{"compound": "ZrSnSe2Te2", "space_group": "P2/m", "system": "sheet, 1 layer", "method": "DFT-LDA", "cleavage energy [J/m²]": 0.26}
{"compound": "trigonal Sc2Ge2S5", "space_group": "P-3m1", "system": "ultrathin sheet, 1L", "method": "DFT-LDA", "cleavage energy [J/m²]": 0.22}
{"compound": "rhombohedral CNH6F", "space_group": "R3m", "system": "ultrathin sheet, 3-layer stack", "method": "PBEsol+D3(BJ)", "cleavage energy [J/m²]": 0.67}
{"compound": "monoclinic SnGeSeTe", "space_group": "Pm", "system": "ultrathin sheet, 3-layer stack", "method": "rev-vdW-DF2", "cleavage energy [J/m²]": 0.45}